Simulation summary

monoclinic MoWGe$_{2}$Si$_{2}$ (Cm) by revTPSS -> average DOS within approximately ±0.4 eV of the Fermi level 0.192 states/eV per atom
monoclinic Al$_{5}$CuCo (Cm), (010) plane strained biaxially by -0.5% by PET-OMat-S (machine-learned potential) -> cell volume per atom 14 Å3/atom
Ga2PAs (P3m1), +1.5% biaxial strain in the (0001) plane by r2SCAN -> cell volume per atom 22 Å3/atom
ReNa2Cl6 (R-3) by rVV10 (remark: not the ground state) -> elastic constant C$_{33}$ 27.15 GPa, elastic constant C$_{44}$ 7.85 GPa, largest atomic spin magnetic moment 1.786 μ_B, Poisson's ratio (Voigt–Reuss–Hill average) 0.352, longitudinal acoustic velocity (polycrystalline average) 2.843 km/s, v$_{t}$ (polycrystal) 1.357 km/s
trigonal ZnSiN$_{2}$ (P3m1) by revPBE+D3(BJ) -> cell volume per atom 10 Å3/atom
orthorhombic Al$_{5}$InP$_{6}$ (Pmm2) by PBEsol -> ΔE$_{f}$ -0.5 eV per atom
tetragonal Zr$_{2}$SnSrO$_{6}$ (P4/mmm) by vdW-DF-C09 -> ΔE$_{f}$ -3.1 eV per atom
cubic TiZrBa$_{2}$O$_{6}$ (Fm$\bar{3}$m) by LDA -> electron band mass 0.55 m_e
tetragonal Nb$_{5}$Te$_{4}$ (I4/m) by LAK (remark: doubtful: it includes the strain energy of another functional's geometry) -> ΔE$_{f}$ -0.4 eV per atom
tetragonal AlRu$_{2}$Ta (P4/mmm), +0.75% [100]/[001] shear strain by PBE -> average DOS within approximately ±0.2 eV of the Fermi level 0.234 states/eV per atom, mean Fermi velocity ⟨v$_{F}$⟩ 4.612 10⁵ m/s
hexagonal Hg$_{2}$La (P6/mmm), (0001) plane strained biaxially by -3% by PET-OMat-S (machine-learned potential) -> ΔE vs. the undeformed cell 13.34 meV per atom, direction-averaged in-plane stress σ$_{ip}$ (positive for tension) -2.611 GPa
tetragonal In$_{5}$P$_{3}$As$_{2}$ (I$\bar{4}$m2) by MACE-MPA-0 (machine-learned potential) -> K$_{0}$ 63 GPa
h-BN, under uniaxial strain of +3% in the [1$\bar{1}$00] direction, other dimensions fixed by rev-vdW-DF2 -> average nearest-neighbor distance 1.464 Å, minimum first-shell coordination distance d$_{min}$ of N 1.464 Å, longest N bond length in the first coordination shell 1.486 Å
orthorhombic SnSi$_{2}$CGe$_{2}$ (Imm2), (100) plane strained biaxially by +1.2% by MACE-MPA-0 (machine-learned potential) -> ΔE vs. the undeformed cell 2.291 meV per atom, direction-averaged in-plane stress σ$_{ip}$ (positive for tension) 1.554 GPa
orthorhombic RbO (Immm) by r2SCAN -> electron band mass 0.68 m_e
monoclinic PbGeSSe (Pm) by PBE0 -> calculated bandgap 1.8 eV
trigonal AlYN$_{2}$ (P3m1), (0001) plane strained biaxially by -1.6% by PBE -> hole effective mass (harmonic mean over directions) 1.313 m_e
rhombohedral BiFe$_{2}$AsO$_{6}$ (R3), (0001) plane strained biaxially by +3% by PBEsol -> cell length a 5.568 Å, cell parameter along the c axis 13.60 Å, density ρ 6.707 g/cm³, average nearest-neighbor distance 1.921 Å, minimum first-shell coordination distance d$_{min}$ of Bi 2.272 Å, longest Bi bond length in the first coordination shell 2.640 Å
monoclinic Ge$_{3}$SiO$_{8}$ (P2/m), (100) plane strained biaxially by +2% by PET-MAD-S 1.6+D3(BJ) (machine-learned potential) -> cell volume per atom 9 Å3/atom
tetragonal SnCd$_{4}$SiO$_{8}$ (I$\bar{4}$), under uniaxial strain of -1.5% in the [001] direction by PBEsol -> cell volume per atom 14 Å3/atom
orthorhombic Pt$_{3}$PdSi$_{4}$ (Amm2), under uniaxial strain of +1% in the [010] direction by PBE (remark: doubtful) -> average DOS within approximately ±0.2 eV of the Fermi level 0.142 states/eV per atom
HgGeTe$_{2}$, freestanding sheet by PBEsol -> average nearest-neighbor distance 2.700 Å, thickness between the outermost atoms 4.979 Å, cell length a 4.334 Å, Te-site bond length averaged over the 3 nearest neighbours 2.765 Å
purple plague (Al$_{2}$Au) (Fm$\bar{3}$m), under uniaxial strain of -1.5% in the [001] direction by PBE -> average DOS within approximately ±0.2 eV of the Fermi level 0.306 states/eV per atom, mean Fermi velocity ⟨v$_{F}$⟩ 10.80 10⁵ m/s, ΔE vs. the undeformed cell 0.959 meV per atom, uniaxial tensile stress (negative in compression) -1.083 GPa
trigonal BaSiCO (P3m1) by SevenNet-l3i5 (machine-learned potential) -> cell volume per atom 19 Å3/atom